a stack of amorphous HfO2 between TiN(111) electrodes with 5.2 more O per nm² (interface 2) was studied in HSE06 hybrid DFT (remark: one small model of the interface; run without spin; this method failed its lab check on electron barriers), where its hole barrier from the Fermi level to the oxide's VBM equals 4.67 eV.

Within DFT (PBEsol), a stack of monoclinic ZrO2(010) between TiN(001) electrodes (interface number 2) (remark: one small model of the interface; the same calculation in HSE06 failed its lab check on electron barriers) is found to have a hole barrier from the Fermi level to the oxide's VBM of 3.31 eV.